DFT results

orthorhombic RuPtPdNi in Pmmm
functional: LAK
density of states within about 0.2 eV of the Fermi level: 1.325 states/eV per atom
mean Fermi velocity: 3.356 10⁵ m/s

tetragonal CuO4I in I-42m
functional: PBE+D3(BJ)
remark: doubtful
density of states within about 0.2 eV of the Fermi level: 0.241 states/eV per atom

rhombohedral Fe2Ni5 in R-3m, -0.75% equibiaxial strain in (11-20)
functional: GGA-PBEsol
density of states within about 0.2 eV of the Fermi level: 1.395 states/eV per atom
spin polarisation near the Fermi level: -52.88 %
largest spin moment on one atom: 2.322 μB
energy relative to the unstrained cell: 1.436 meV/atom
mean in-plane stress, positive in tension: -2.849 GPa

NbWC2 in Pmm2
functional: GGA-PBEsol
density of states within about 0.2 eV of the Fermi level: 0.618 states/eV per atom
mean Fermi velocity: 3.687 10⁵ m/s